First-principles data

- rhombohedral Pb3Si5 [R3m]: PET-OMAD-S (machine-learned potential) (remark: without LO-TO splitting) top optical phonon 440 cm-1
- tetragonal TaO2H [P4_2/mmc], at 4.5 GPa: WC volume 13.8 Å³/atom
- rhombohedral NiPdSi4 [R-3m]: r2SCAN (remark: doubtful: it includes the strain energy of another functional's geometry) energy of formation -0.22 eV/atom
- cubic VZr3C4 [Pm-3m], +2% biaxial strain in the (110) plane: PET-OMat-S (machine-learned potential) energy relative to the unstrained cell 13.91 meV/atom, mean in-plane stress, positive in tension 9.015 GPa